First-principles data

With r2SCAN+rVV10, we obtain for a surface Si atom (bonded to 3 O, and to O of the adsorbate; 3.1 Å below the adsorbate-free surface's top heavy atom) beside reacted MeCHO (inserted into a surface Si-O bond) on dried amorphous SiO2, with strained, exposed Si and 1.4 free OH per nm² (coverage 0.69 per nm²) (remark: one small patch, and a learned potential made the glass; the surface is metastable, as it has a lower form; other products may be lower) a distance from Si to its nearest bonded O neighbour of 1.62 angstrom, a longest Si–O bond of 1.63 angstrom and a silicon–oxygen bond distance to the adsorbate of 1.63 angstrom.